CuAgV2O6 (space group R3, no. 146) / DFT (PBEsol) (remark: doubtful) / mean electronic dielectric constant ε∞: 13.58 / n∞ (orientational average): 3.686
YPd2Al3 (space group P6/mmm, no. 191), (10-10) biaxial strain, ε∥ = +3%, ε⊥ = 0 / DFT (r2SCAN) / calculated band gap: 0.0 eV
Zr3Cd3Cu2 (space group P-62m, no. 189) / HSEsol / electronic DOS in a window of about ±0.2 eV centered on the Fermi energy: 0.683 states/eV per atom
CSi11 (space group Pmm2) / DFT (r2SCAN) / compression modulus: 105 GPa